{"compound": "CaBe2Ge2-type Ir₂LaSi₂", "method": "GGA-PBE", "net spin moment [Bohr magnetons per atom]": 0.00}
{"compound": "sodium manganese trichloride", "space_group": "Pnma", "method": "r²SCAN+U", "net spin moment [Bohr magnetons per atom]": 0.00}